First-principles data

amorphous 2:3:1 indium-gallium-zinc oxide, In atom (bonded to 6 O; 3.80 Å from the defect) at an O vacancy holding one H (charge +1; as H on metal; the missing O was bonded to 2 In and 2 Ga; nearest metals Ga at 1.9 Å, In at 2.3 Å, Ga at 2.5 Å, In at 2.8 Å and Ga at 3.6 Å) by r2SCAN meta-GGA (remark: not checked against measurements; a learned potential made the glass; without the cell's charged background, about 0.2 eV higher per unit of positive charge; with the core hole its sign may differ) => initial-state In 1s core-level binding energy shift relative to the In average in the defect-free film -0.05 eV, change in the atom's initial-state In 1s binding energy on introducing the defect 0.02 eV
a-In-Zn-O (cation ratio In:Zn = 5:1), In atom (bonded to 5 O; 3.63 Å from the defect) at interstitial H (charge -1; as H on metal; nearest metals In at 1.8 Å, In at 2.3 Å, In at 2.5 Å, In at 3.1 Å and In at 3.1 Å) by r2SCAN meta-GGA (remark: not checked against measurements; a learned potential made the glass; usually not the lowest form at this charge; includes a lasting rearrangement of the glass; without the cell's charged background, about 0.2 eV higher per unit of positive charge; with the core hole its sign may differ) => initial-state In 1s core-level binding energy shift relative to the In average in the defect-free film 0.43 eV, change in the atom's initial-state In 1s binding energy on introducing the defect 0.09 eV